First-principles data

* interstitial carbon near the 4H-SiC(11-20)/SiO2 interface, within the a-SiO2 film, 2.5 Å away from interface no. 2, (2 O, 1 Si)-coordinated at net charge +2, (2 O, 1 Si)-coordinated at net charge -2: TASK (remark: one site in one model; includes a wider rearrangement of the stack; its rebonding leaves an atom further out short of a bond; the defect moves or rebonds away from this site; the same calculation in HSE06 missed its lab check) Hubbard U of the defect level, U_eff, with q = 0 as the middle charge state 1.96 eV
* gaseous Rh(cyclo[C(CHCH3)CHCHCHCH])(CO)2: ωB97M-V//ωB97X-D3(BJ) GS spin multiplicity 2
* wurtzite GaN, Ir_Ga, charge +1, spin 1/2, about Cs symmetry, nucleus: Ir with 4 N at 1.97 to 2.00 Å, part of the defect and with the most spin: PBEsol on HSE06 geometries Voronoi spin population of the atom 0.506 electrons
* cubic Sc2O3, N_O, total magnetization (μB): 1 for q = +2, 0 for q = +1: DFT-HSE06 (remark: such barriers missed their lab check, and real ones can be far lower) classical thermal barrier for electron capture from the 1D configuration-coordinate model, starting charge state +2 1.55 eV, Marcus barrier height for electron trapping at the defect with charge +2 1.17 eV, classical barrier to hole trapping by the defect in charge state +1, from configuration-coordinate curves 0.05 eV, Marcus hole-capture barrier, q = +1 0.05 eV
* Sc-doped polar orthorhombic HfO2 (Pca2₁) with Sc on 12.5% of cation sites and charge-compensating vacancies on 3.12% of O sites, film orientation (001), biaxial strain +2%, one Hf28Sc4O62 SQS, switching path: uniform, via Pbcm, oxygen through the cation planes: DFT-r2SCAN (remark: the same calculation in r2SCAN+rVV10 missed its lab check; includes an atom's hop to another site; real films switch at far lower fields) Ec,int from the path's maximum slope, forward direction 16.8 MV/cm, backward intrinsic coercive field (maximum-slope estimate from the switching path) 18.1 MV/cm
* gaseous TaCl3(NMe2), name: trichloro(dimethylamido)tantalum: binary-encounter-Bethe (BEB) theory on G0W0 levels//ωB97X-D3(BJ) (remark: not checked against measurements) peak value of the total electron ionisation cross-section Q_ion 23.7 Å², electron energy at the peak of the ionisation cross section 70 eV
* A-La2O3, O_i-O_i pair, charge -2, at a 6-fold site of O, C1 symmetry, local vibrational mode: the highest of 6, mainly a stretch of O-O: HSE06 at r2SCAN's lattice (remark: its lab check passed, but had no case like this) ω_harm (70-site cell, 1 k-point) 1013 1/cm
* H/Ge(100)-(2×1) with H-Ge-Ge-H dimers, etch step (*Ge)2(*GeH)GeCl + HCl(g) → (*Ge)(*GeH)GeCl2 + *GeH (HCl breaking the Ge-Ge back bond), cell area 1.28 nm²: r2SCAN+rVV10 (remark: this method missed its lab check on barriers) reaction barrier measured from the adsorbed initial state 1.53 eV, transition state energy ETS referenced to the free reactants 1.22 eV, ΔE‡_rev 1.09 eV, overall energy barrier (largest rise from any state to a later one) 1.53 eV
* half-reaction [WOF(OH)2(H2O)2](aq) + H⁺(aq) + e⁻ ⇌ [WF(OH)3(H2O)2](aq): ωB97M-V/SMD//B3LYP-D4 with no outer waters (remark: this method missed its lab check; the method's mean absolute error on like measurements is 0.49 V) standard electrode potential relative to the standard hydrogen electrode (SHE) -0.87 V
* (111) face of silicon with every top atom singly terminated by hydrogen and a subsequent HF loading of 1.7 nm⁻², recoil ejection of H from the surface, momentum imparted along the outward normal to the topmost atom, H, held to the surface by 1 H-Si bond, 1.15 nm² surface cell at 0 K: r2SCAN molecular dynamics (remark: not checked against measurements) estimated outward kinetic energy Ek retained by the hydrogen atom after ejection by a recoil of 4.474 eV 0.16 eV, estimated outward kinetic energy Ek retained by the hydrogen atom after ejection by a recoil of 5.756 eV 1.57 eV
* Re (P63/mmc), K migration by the vacancy mechanism, on Re's site, paired with a vacancy of Re: PBEsol on r2SCAN geometries (remark: not checked against measurements) migration barrier in all three dimensions 2.44 eV, highest saddle-point energy for solute jumps, relative to the most stable solute–vacancy pair 2.44 eV
* O vacancy near the interface of an amorphous SiO2 layer on a MoS2 monolayer, at a depth of 2.7 Å in amorphous SiO2 from interface 1, 2-fold coordinated by Si: HSE06+D3(BJ) (remark: one site in one model; a metastable level; not converged with the cell's size; this method missed its lab check; includes rebonding) configuration-coordinate difference ΔQ between the +2 and +1 charge states 5.6 amu^½ Å
* Ti on Al's site near the interface of amorphous Al2O3 on amorphous InGaZnO4, 0.5 Å into the amorphous Al2O3 from interface 2, at a site bonded to 4 O: HISS (remark: one site in one model; one charge is only metastable; the same calculation in HSE06 missed its lab check) (+1/0) charge transition level above the VBM of amorphous InGaZnO4 3.97 eV
* baddeleyite-type HfO2, V_Hf-W_Hf pair, total magnetization (μB): 0 for q = -2, 1 for q = -3: r2SCAN + one-dimensional multiphonon theory with HSE06 coupling (remark: such values missed their lab check badly, and real capture can be far faster) direct MPE electron capture cross section at 300 K (initial charge -2) 1.1e-19 cm²
* a-InZnO (In:Zn = 1:2), In atom (bonded to 6 O; 2.74 Å from the defect) at interstitial H (charge +1; as a hydroxyl; nearest metals Zn at 2.2 Å, In at 2.5 Å, In at 2.7 Å, Zn at 2.8 Å and Zn at 2.9 Å): DFT-r2SCAN (remark: not checked against measurements; a learned potential made the glass; without the cell's charged background, about 0.2 eV higher per unit of positive charge; with the core hole its sign may differ) initial-state In 1s binding energy relative to the average for indium in the defect-free film -0.18 eV, In 1s binding energy shift in the initial-state approximation, relative to the same atom without the defect 0.16 eV
* alpha-Al2O3, C_i, minimum-energy configuration at every charge state: DFT-r2SCAN (remark: a doubtful state; the supercell may bias an open shell's anisotropy; not checked against measurements) lowest principal value of the force dipole tensor at defect charge q = -1, Fermi level at the top of the valence band (positive when it dilates the crystal) 6.7 eV, elastic dipole tensor, middle principal component, q = -1, EF at VBM, positive if the defect expands the lattice 21.8 eV, maximum principal elastic dipole, charge -1, EF − E_VBM = 0 (positive for expansion) 34.0 eV